C8H20N4P2S2 (P21/c) / r2SCAN+rVV10 / avg. Bader charge (C): -0.23 e / avg. Bader charge (H): 0.10 e / avg. Bader charge (P): 2.89 e / avg. Bader charge (N): -0.96 e / avg. Bader charge (S): -1.11 e
CaFeOSe (Pnma) / DFT (r2SCAN) / C44: 43.1 GPa / C55: 23.9 GPa / C66: 25.3 GPa